Calculated properties

| crystal | space group | case | theory | result |
|---|---|---|---|---|
| osmium | No. 194 | substitutional Cr atom (Cr_{Os}) | optB86b-vdW on r²SCAN geometries | atomic magnetic moment of chromium 0 μ_B |
| niobium disilicide | No. 180 | vacancy-mediated migration of Cr, replacing niobium, with a niobium-site vacancy as its partner | RPBE on r²SCAN geometries | μ(Cr) at the transition state 0 μ_B |